First-principles data

CeEuN2 in R-3m
functional: HSE06
calculated energy band gap: 0.0 eV

Ti2NbP2 in P4/mbm
functional: r²SCAN
Ti 3d PDOS at EF (states/eV/Ti atom): 0.77
Nb 4d PDOS at EF (states/eV/Nb atom): 0.99
P 3p PDOS at EF (states/eV/P atom): 0.13

NiAu2Zn5 in I4/mmm
functional: r²SCAN
width of the photon-energy range with hyperbolic dispersion: 0.00 eV
interband ε2 averaged over 800–2500 nm: 36

Ag8InGa2 in C2/m
functional: r²SCAN
(ρλ)_max (worst transport axis): 12.0 ×10⁻¹⁶ Ω m²

LaFe3Si2 in P63/mmc
functional: r²SCAN
B0: 114 GPa

C22H18CoN2O10 in P-1
functional: r²SCAN+rVV10
in-plane hole effective mass: 3.1 m0
density-of-states mass md* for holes: 5.7 m0
effective DOS Nv (T = 300 K): 3.4e+20 cm^-3
splitting between the top valence band and the next same-spin band: 0.04 eV
energy offset to the valence-band maximum of the other spin channel: 0.37 eV

Sc4SnO in C2/c
functional: r²SCAN
Re εr at 633 nm wavelength: 1.2
ε″(633 nm): 15

SrZn in Cmcm
functional: r²SCAN
logarithmic derivative of the magnetic moment with respect to volume: -2.59
bulk modulus (K): 25.7 GPa

Ti2Pd2Cu2GaAl in P-4m2
functional: r²SCAN
reflectivity for light of wavelength 450 nm: 42 %
reflectivity for light of wavelength 550 nm: 41 %
reflectivity for light of wavelength 633 nm: 45 %
reflectivity for light of wavelength 650 nm: 46 %

Fr2TlCuBr6 in Fm-3m
functional: r²SCAN+rVV10
centre of gravity of the occupied Br 4p states with respect to the Fermi energy: -2.12 eV

In3ZrF7 in P1
functional: r²SCAN+rVV10 shifted to the HSE06 gap
energy at which direct absorption first reaches 1 per micrometre: 3.26 eV
calculated optical absorption onset relative to Eg: 0.53 eV
energy at which direct absorption first reaches 10 per micrometre: 3.39 eV
direct optical absorption coefficient α at λ = 589 nm: 0.00 per μm
theoretical maximum power conversion efficiency of a 0.5 μm thick solar cell from direct absorption: 2.0 %

Zr2Fe12P7 in P-6
functional: r²SCAN
density: 7.21 g cm⁻³

Tb4Si2O7S3 in I41/amd
functional: r²SCAN
E_form: -3.2 eV per atom

Co3Ni in Pm-3m
functional: r²SCAN
logarithmic derivative of the magnetic moment with respect to volume: 0.54
bulk modulus (K): 214 GPa

K3CdB5O10 in P21/c
functional: r²SCAN shifted to the HSE06 gap
n∞: 1.56
clamped-ion dielectric permittivity ε(∞): 2.44
optical constant n at 589 nm: 1.57
Δn (long-wavelength limit): 0.015
birefringence at 589 nm: 0.015
Abbe number Vd: 66

C18H18O2 in P-1
functional: r²SCAN+rVV10
avg. Bader vol. (C): 10.4 Å³
avg. Bader vol. (H): 6.5 Å³
avg. Bader vol. (O): 16.6 Å³

C8H8Cu2N8 in P21/c
functional: r²SCAN+rVV10 shifted to the HSE06 gap
n∞: 1.76
clamped-ion dielectric permittivity ε(∞): 3.10
optical constant n at 589 nm: 1.80
Δn (long-wavelength limit): 0.085
birefringence at 589 nm: 0.089
Abbe number Vd: 27

Hf5Ga2Sb in I4/mcm
functional: r²SCAN
Fermi-level DOS including spin-orbit effects: 0.88 per eV per atom

Tl3Mg2Cl7 in Cmmm
functional: r²SCAN+rVV10 shifted to the HSE06 gap
n∞: 1.96
clamped-ion dielectric permittivity ε(∞): 3.85
optical constant n at 589 nm: 2.01
Δn (long-wavelength limit): 0.019
birefringence at 589 nm: 0.021
Abbe number Vd: 26

MgRhGa in P-62m
functional: r²SCAN
Ga quadrupolar coupling constant CQ (absolute value): 12.3 MHz
frequency of the uppermost Ga NQR line: 6.46 MHz

CeAu2Cd in Fm-3m
functional: r²SCAN
avg. Bader vol. (Ce): 19.5 Å³
avg. Bader vol. (Au): 25.4 Å³
avg. Bader vol. (Cd): 19.7 Å³

BaAg5S4 in P-1
functional: r²SCAN+rVV10
E_form: -0.5 eV per atom

KMgCrBr6 in P-31c
functional: r²SCAN+U+rVV10
effective mass of electrons: 17.00 m0

Mg12AgIn3 in P4/mmm
functional: r²SCAN
L* value: 93
CIELAB a*: 3
b* value: 0.00
CIELAB chroma: 3

BiSc8S4 in I4/m
functional: r²SCAN
S quadrupolar coupling constant CQ (absolute value): 1.69 MHz
frequency of the uppermost S NQR line: 0.858 MHz

KPuN2 in R-3m
functional: r²SCAN
Re εr at 633 nm wavelength: 3.5
ε″(633 nm): 2.4

La2CoSb4 in P-4m2
functional: r²SCAN+rVV10
closest Co–Sb contact distance: 2.53 angstrom
nearest-neighbour Sb–Sb distance: 3.13 angstrom
closest La–Co contact distance: 3.22 angstrom

RuRh2Pd in R-3m
functional: r²SCAN
EFG Vzz (Ru): 1.78 ×10²¹ V/m²
EFG asymmetry (Ru): 0.00
Ru quadrupolar coupling constant CQ (absolute value): 19.8 MHz
frequency of the uppermost Ru NQR line: 5.95 MHz
EFG Vzz (Rh): 1.81 ×10²¹ V/m²
EFG asymmetry (Rh): 0.00

Y3WAl3Ge2 in P-62m
functional: r²SCAN
(ρλ)_max (worst transport axis): 66.9 ×10⁻¹⁶ Ω m²

MnGaTaO6 in P42nm
functional: HSE06
largest absolute integrated magnetization in any Mn atomic sphere: 2.64 Bohr magnetons

kojonenite (Pd7SnTe2)
functional: r²SCAN
interband ε2 at 0.5 eV: 95
interband ε2 at 0.75 eV: 52
interband ε2 at 1 eV: 36
interband ε2 at 1.25 eV: 28
interband ε2 at 1.5 eV: 19
interband ε2 at 2 eV: 11

Sc5Mg2Pd2Au in P4/mbm
functional: r²SCAN
σ_abs/V for a small spherical nanoparticle in water at λ = 400–700 nm: 25 μm²/μm³
σ_abs/V for a small spherical nanoparticle in water at λ = 700–1350 nm: 6.4 μm²/μm³